{"compound": "Pb2SeTe", "space_group": "C2/m, #12", "system": "R-3m ordering", "method": "LAK", "remark": "doubtful: it includes the strain energy of another functional's geometry", "energy relative to the C2/m order [meV/atom]": -9.763}
{"compound": "K2ClBr", "space_group": "P4/mmm, #123", "method": "LAK", "remark": "doubtful: it includes the strain energy of another functional's geometry", "energy relative to the C2/m order [meV/atom]": 6.118}